Calculated properties

An O atom (bonded to 3 Ga; 3.55 Å from the defect) at an O vacancy holding one H (charge -1; as H on metal; the missing O was bonded to 1 Ga and 3 Zn; nearest metals Zn at 2.0 Å, Ga at 2.0 Å, In at 2.1 Å, Zn at 2.8 Å and Ga at 2.9 Å) in amorphous InGaZnO4 (cooled at 3 K/ps) was studied in HSE06 on r²SCAN geometries (remark: such values missed their lab check; a learned potential made the glass; metals trap two of the electrons, and in HSE06 such forms are almost never as stable as charge +1), where its ¹⁷O quadrupolar coupling constant C_Q equals 5.62 MHz.